Simulation summary

Compound  Space group  System  Theory  Result
P1 Pt3 Y1  I4mm  -  MS1  N(E) within ~0.2 eV of E_F 0.344 states/eV per atom
Ge1 Nb1 Sc1  I4/mmm  -  SCAN  N(E) within ~0.4 eV of E_F 0.820 states/eV per atom
Sc2TiNbGe2  P-4m2  Ta substituting for Sc, 1 in 8  r2SCAN  cell length a 3.872 Å; c-axis length 7.341 Å; mean dopant-site bond length (CN = 5) 2.775 Å; change in average atomic volume -2.024 %
Cu1 Pt4  I4/m  (110)-oriented surface, thickness t = 12.9 Å  MEAM (force field)  surface formation energy 2.44 J/m^2